formula; space group; functional; result
Pd₃Mg₂Y₃; P6₃/mcm; r²SCAN; resistivity times mean free path along worst axis 23.6 ×10⁻¹⁶ Ω m²
Rb3AlAs2; Ibam; r²SCAN+rVV10; "nearest neighbours (Al–As) 2.54 Å; nearest neighbours (Rb–Rb) 3.36 Å; nearest neighbours (Rb–As) 3.38 Å"
Ta₂Sr₄O₉; Pbcn; r²SCAN; distance to the next valence band 0.00 eV
Sc₄Sb₂TeSe; P2/m; r²SCAN; "plasma frequency 3.91 eV; rms Fermi velocity 5.34 ×10⁵ m/s; resistivity times mean free path 18.1 ×10⁻¹⁶ Ω m²; lowest plasma frequency 3.80 eV; highest plasma frequency 4.05 eV; resistivity times mean free path along best axis 17.3 ×10⁻¹⁶ Ω m²"